{"compound": "AlNaSe2", "space_group": "I4/mcm", "method": "r²SCAN+rVV10", "formation energy [eV per atom]": -1.20}
{"compound": "AuLu23Ba12O48", "space_group": "Pm", "system": "ISPIN = 1", "method": "r2SCAN", "formation energy [eV per atom]": -3.42}
{"compound": "In2MgSe2S2", "space_group": "Imma", "method": "r²SCAN+rVV10", "mean atomic volume [Å³ per atom]": 23.7}
{"compound": "ZnSiP2", "space_group": "Pna21", "system": "(110) surface", "method": "r2SCAN", "remark": "may be polar", "γ_surf [J m⁻²]": 0.93}
{"compound": "geikielite (TiMgO3)", "space_group": "R-3", "system": "(10-14) face", "method": "r2SCAN", "remark": "about 1.5 eV less on a face of like energy", "semi-local DFT ionization potential (IP) [eV]": 7.66, "electron affinity Eea calculated with a semilocal XC functional [eV]": 3.61}
{"compound": "Pd14MnAgS16", "space_group": "C2", "method": "r2SCAN", "mean atomic volume [Å³ per atom]": 17.8}
{"compound": "Mn3Co2As5", "space_group": "P63/mmc", "method": "r2SCAN", "formation energy [eV per atom]": -0.34}
{"compound": "MgTa36Si17C18", "space_group": "P-6m2", "method": "r2SCAN", "net magnetic moment μ [Bohr magnetons per atom]": 0.00}
{"compound": "MoTaC", "space_group": "P4/nmm", "method": "r2SCAN", "mean atomic volume [Å³ per atom]": 12.8}
{"compound": "AgBa2P", "space_group": "Fm-3m", "system": "neutral silver monovacancy (V_Ag)", "method": "r²SCAN+rVV10", "net moment change per monovacancy (ΔM_vac) [μ_B]": 1}
{"compound": "ThPdSiO", "space_group": "P4/nmm", "method": "PBEsol", "rigidity modulus [GPa]": 58, "modulus of elasticity [GPa]": 153}
{"compound": "Cu2Si5O11", "space_group": "P2221", "method": "r²SCAN+U+rVV10", "mean atomic volume [Å³ per atom]": 15.1}